We ran PBE+rVV10L on an AuCuSn8(010) slab (No. 21) (5.9 Å thick) (remark: doubtful) and found that its density of states within about 0.2 eV of the Fermi level is 0.436 states/eV per atom.
We ran PBEsol on a Ti2N2O(110) slab (No. 36) (10.3 Å thick) and found that its electron affinity is 2.59 eV.
When a SnGeSi4(11-20) slab (No. 156) (H-terminated 8.1 Å slab) is calculated with PBE, the ionization energy is 4.69 eV.
We ran LDA on a (001) film of MnSe (about 10 Å thick, with Zn for the outermost Mn) and found that its work function is 4.54 eV.
When a dicobalt boride(101) slab (No. 140) (7.9 Å thick) is calculated with PBE, the net moment is 0.71 μB/atom.
When a neutral S vacancy in lautite (CuAsS) (Pnma) (24-atom cell) is calculated with PBEsol, the density of states within about 0.4 eV of the Fermi level is 0.113 states/eV per atom.
When a thortveitite-type scandium disilicate(110) slab (15.2 Å thick) is calculated with PBEsol, the surface energy is 0.96 J/m2.
We ran PET-OMat-S (machine-learned potential) on a Si atom occupying a B lattice site (Si_B) in a sheet of AlBN2 (1-in-8 replacement) and found that its substitution energy is 0.58 eV.